Computed values

DFT (PBEsol) predicts that TaNbCo6 in P4/mmm (-1.6% biaxial strain in the (001) plane) has a strain normal to the (001) plane of 1.518 %.
DFT (PBEsol) gives TiPd2Zn in P4/mmm (+3% biaxial strain in the (001) plane) a strain normal to the (001) plane of -2.224 %.
DFT (PBEsol) predicts that rutile (TiO2) (-1.5% biaxial strain in the (001) plane) has a strain normal to the (001) plane of 1.060 %.
DFT (PBEsol) predicts that ordered SrHf0.5Ti0.5O3 in I4/m (-1.5% biaxial strain in the (001) plane) has a strain normal to the (001) plane of 0.983 %.
DFT (PBE) gives ordered YSc0.5In0.5N2 in I-4m2 (+4.5% biaxial strain in the (001) plane) a strain normal to the (001) plane of -2.928 %.
DFT-LDA gives Fe2CoNi in P4/mmm (-0.5% biaxial strain in the (001) plane) a strain normal to the (001) plane of 0.526 %.
DFT (PBE) predicts that LaNi2As2 in P4/nmm (-1.2% biaxial strain in the (001) plane) has a strain normal to the (001) plane of 1.288 %.
DFT (PBE) predicts that CoCuAl2 in Cmme (+1.5% biaxial strain in the (001) plane) (remark: doubtful) has a strain normal to the (001) plane of -0.732 %.
DFT-LDA predicts that θ-CuGa2 (+3% biaxial strain in the (001) plane) has a strain normal to the (001) plane of -1.982 %.
DFT (PBEsol) gives MnCuAlSn in P4mm (+2.4% biaxial strain in the (001) plane) a strain normal to the (001) plane of -4.280 %.
DFT (PBE) gives ZrTi3NbN5 in I4mm (+1.5% biaxial strain in the (001) plane) a strain normal to the (001) plane of -0.643 %.
DFT (PBEsol) predicts that Pb2CaTa3O9 in P4/mmm (+0.5% biaxial strain in the (001) plane) has a strain normal to the (001) plane of -0.266 %.
DFT (PBE) predicts that Hf2PtNiGe2 in P-4m2 (+1% biaxial strain in the (001) plane) has a strain normal to the (001) plane of -0.972 %.
DFT (PBEsol) predicts that ordered Ba0.5Ca0.5WO4 in I-4 (-1.5% biaxial strain in the (001) plane) has a strain normal to the (001) plane of 1.551 %.
DFT (PBE) predicts that Ba2SbI in P4/mmm (+0.8% biaxial strain in the (001) plane) has a strain normal to the (001) plane of -0.123 %.
r2SCAN meta-GGA gives WNi in P4/mmm (-0.8% biaxial strain in the (001) plane) a strain normal to the (001) plane of 0.963 %.
DFT (PBEsol) gives ordered In0.6Al0.4P in I-4m2 (+2% biaxial strain in the (001) plane) a strain normal to the (001) plane of -2.274 %.
DFT-LDA gives EuTiO3 in I4/mcm (+2.4% biaxial strain in the (001) plane) a strain normal to the (001) plane of -1.576 %.
DFT (PBE) gives BaPt2S3 in P41212 (+1.6% biaxial strain in the (001) plane) a strain normal to the (001) plane of -1.325 %.
DFT (PBEsol) gives LaMnZn2 in P4/mmm (-2.25% biaxial strain in the (001) plane) a strain normal to the (001) plane of 2.292 %.
DFT (PBE) gives zinc-blende ZnSe in F-43m (+1% biaxial strain in the (001) plane) (remark: doubtful) a strain normal to the (001) plane of -1.143 %.
DFT (PBEsol) predicts that L10 NiFe in P4/mmm (+2% biaxial strain in the (001) plane) has a strain normal to the (001) plane of -1.990 %.
DFT (PBE) gives Al2SnO5 in P-1 (-0.8% biaxial strain in the (001) plane) a strain normal to the (001) plane of 0.680 %.
DFT (PBE) predicts that Ba2NbSnO6 in P4/mmm (+1.5% biaxial strain in the (001) plane) has a strain normal to the (001) plane of -0.928 %.
DFT (PBE) gives MnCoPd3Ni3 in P-4m2 (-2% biaxial strain in the (001) plane) a strain normal to the (001) plane of 2.312 %.
DFT (PBE) predicts that Fe in I4/mmm (+1% biaxial strain in the (001) plane) has a strain normal to the (001) plane of -0.789 %.
DFT (PBE) gives FePtNi3 in I4mm (-2% biaxial strain in the (001) plane) a strain normal to the (001) plane of 2.440 %.
PBE+D3(BJ) predicts that AlPS4 in P-42c (+2% biaxial strain in the (001) plane) has a strain normal to the (001) plane of -2.755 %.
DFT (PBE) gives Sr3HfTi2O9 in P4/mmm (+2% biaxial strain in the (001) plane) a strain normal to the (001) plane of -0.978 %.
DFT (PBE) predicts that BaNi2P2 in I4/mmm (-2% biaxial strain in the (001) plane) has a strain normal to the (001) plane of 2.448 %.
DFT (PBE) gives CuAu-ordered Ga0.5Al0.5As (-1.5% biaxial strain in the (001) plane) a strain normal to the (001) plane of 1.337 %.
DFT (PBEsol) predicts that VNbO4 in I-4m2 (-0.5% biaxial strain in the (001) plane) has a strain normal to the (001) plane of 0.938 %.